{"formula": "CrCo5", "sg": "Cm", "case": "(010) surface, 3.7 Å film", "xc": "PBEsol", "remark": "doubtful", "magnetic moment [μB per atom]": 1.14}
{"formula": "Mn2Fe4Co", "sg": "R3m, no. 160", "xc": "r2SCAN+rVV10", "magnetic moment [μB per atom]": 2.90}
{"formula": "Fe8Si", "sg": "I4/mmm", "case": "(101) surface, 9.3 Å film", "xc": "PBEsol", "magnetic moment [μB per atom]": 2.04}
{"formula": "WIr3Co2", "case": "slab model of the (110) surface, about 8 Å thick (on the ordered crystal's own axes), with Ru for the outermost Co", "xc": "r2SCAN", "magnetic moment [μB per atom]": 0.54}